First-principles data

## LaCoBN (P4/nmm)
r²SCAN results
imaginary part of the interband dielectric function at 3 eV: 9.9
imaginary part of the interband dielectric function at 5 eV: 5.3

## Zn$_{5}$Ta (Cmmm, #65)
r²SCAN results
imaginary part of the interband dielectric function at 0.5 eV: 21
imaginary part of the interband dielectric function at 0.75 eV: 21
imaginary part of the interband dielectric function at 1 eV: 20
imaginary part of the interband dielectric function at 1.25 eV: 21
imaginary part of the interband dielectric function at 1.5 eV: 22
imaginary part of the interband dielectric function at 2 eV: 21

## Ga$_{2}$ZnAu$_{3}$ (Pmmn, #59)
r²SCAN results
imaginary part of the interband dielectric function at 3 eV: 15
imaginary part of the interband dielectric function at 5 eV: 4.4

## Al$_{5}$Mn$_{2}$Ta (I4/mmm, #139)
r²SCAN results
imaginary part of the interband dielectric function at 3 eV: 17
imaginary part of the interband dielectric function at 5 eV: 12

## Mg$_{23}$La$_{6}$P (Fm$\bar{3}$m, #225)
r²SCAN results
imaginary part of the interband dielectric function at 3 eV: 11
imaginary part of the interband dielectric function at 5 eV: 3.3

## Sr2HfPd3Sb4 (P-4m2)
r²SCAN results
imaginary part of the interband dielectric function at 3 eV: 12
imaginary part of the interband dielectric function at 5 eV: 8.7

## GaPd$_{2}$Y (R$\bar{3}$m, #166)
r²SCAN results
imaginary part of the interband dielectric function at 3 eV: 6.9
imaginary part of the interband dielectric function at 5 eV: 6.4

## GaRh$_{2}$ (P6$_{3}$/mmc, #194)
r²SCAN results
imaginary part of the interband dielectric function at 0.5 eV: 55
imaginary part of the interband dielectric function at 0.75 eV: 44
imaginary part of the interband dielectric function at 1 eV: 42
imaginary part of the interband dielectric function at 1.25 eV: 39
imaginary part of the interband dielectric function at 1.5 eV: 28
imaginary part of the interband dielectric function at 2 eV: 30

## Y$_{6}$GeSi$_{2}$S$_{3}$ (C2/m, #12)
r²SCAN results
imaginary part of the interband dielectric function at 3 eV: 7.8
imaginary part of the interband dielectric function at 5 eV: 6.8

## MnRhIrAl (F-43m)
r²SCAN results
imaginary part of the interband dielectric function at 0.5 eV: 29
imaginary part of the interband dielectric function at 0.75 eV: 28
imaginary part of the interband dielectric function at 1 eV: 26
imaginary part of the interband dielectric function at 1.25 eV: 22
imaginary part of the interband dielectric function at 1.5 eV: 22
imaginary part of the interband dielectric function at 2 eV: 20

## Pt$_{3}$MgSr$_{3}$ (Cmcm, #63)
r²SCAN results
imaginary part of the interband dielectric function at 3 eV: 8.7
imaginary part of the interband dielectric function at 5 eV: 4.7

## Ti$_{3}$Te$_{4}$Se$_{2}$ (P3m1, #156)
r²SCAN+rVV10 results
imaginary part of the interband dielectric function at 3 eV: 10
imaginary part of the interband dielectric function at 5 eV: 5.2

## CuPt$_{2}$Ba (R3m, #160)
r²SCAN results
imaginary part of the interband dielectric function at 0.5 eV: 33
imaginary part of the interband dielectric function at 0.75 eV: 15
imaginary part of the interband dielectric function at 1 eV: 14
imaginary part of the interband dielectric function at 1.25 eV: 12
imaginary part of the interband dielectric function at 1.5 eV: 13
imaginary part of the interband dielectric function at 2 eV: 12

## RuCaP (P4/nmm, #129)
r²SCAN results
imaginary part of the interband dielectric function at 0.5 eV: 12
imaginary part of the interband dielectric function at 0.75 eV: 7.6
imaginary part of the interband dielectric function at 1 eV: 15
imaginary part of the interband dielectric function at 1.25 eV: 26
imaginary part of the interband dielectric function at 1.5 eV: 16
imaginary part of the interband dielectric function at 2 eV: 14

## Tm3Ir3Ga8 (Immm)
r²SCAN results
imaginary part of the interband dielectric function at 3 eV: 18
imaginary part of the interband dielectric function at 5 eV: 9.5

## ZnAu$_{6}$Pd (I4/mmm, #139)
r²SCAN results
imaginary part of the interband dielectric function at 0.5 eV: 59
imaginary part of the interband dielectric function at 0.75 eV: 14
imaginary part of the interband dielectric function at 1 eV: 6.0
imaginary part of the interband dielectric function at 1.25 eV: 8.2
imaginary part of the interband dielectric function at 1.5 eV: 8.0
imaginary part of the interband dielectric function at 2 eV: 10

## Hf$_{4}$SrSe$_{8}$ (R$\bar{3}$m, #166)
r²SCAN+rVV10 results
imaginary part of the interband dielectric function at 3 eV: 4.0
imaginary part of the interband dielectric function at 5 eV: 4.8

## AlPd$_{8}$Sb$_{2}$ (C2/m, #12)
r²SCAN results
imaginary part of the interband dielectric function at 3 eV: 9.4
imaginary part of the interband dielectric function at 5 eV: 6.3

## Au$_{4}$AgLa$_{2}$Ge$_{3}$ (P$\bar{4}$m2, #115)
r²SCAN results
imaginary part of the interband dielectric function at 0.5 eV: 59
imaginary part of the interband dielectric function at 0.75 eV: 38
imaginary part of the interband dielectric function at 1 eV: 29
imaginary part of the interband dielectric function at 1.25 eV: 20
imaginary part of the interband dielectric function at 1.5 eV: 18
imaginary part of the interband dielectric function at 2 eV: 22

## Sn$_{2}$Ti$_{4}$N (Pbam, #55)
r²SCAN results
imaginary part of the interband dielectric function at 3 eV: 12
imaginary part of the interband dielectric function at 5 eV: 11

## Y4Mg3 (P6/mmm)
r²SCAN results
imaginary part of the interband dielectric function at 3 eV: 4.4
imaginary part of the interband dielectric function at 5 eV: 6.1

## RuMnTa$_{6}$ (I4/mmm, #139)
r²SCAN results
imaginary part of the interband dielectric function at 3 eV: 21
imaginary part of the interband dielectric function at 5 eV: 13

## CaAuAl6 (P4/mmm)
r²SCAN results
imaginary part of the interband dielectric function at 3 eV: 26
imaginary part of the interband dielectric function at 5 eV: 4.1

## Sc4Te3Se (Cmmm)
r²SCAN results
imaginary part of the interband dielectric function at 0.5 eV: 18
imaginary part of the interband dielectric function at 0.75 eV: 35
imaginary part of the interband dielectric function at 1 eV: 25
imaginary part of the interband dielectric function at 1.25 eV: 15
imaginary part of the interband dielectric function at 1.5 eV: 9.6
imaginary part of the interband dielectric function at 2 eV: 4.9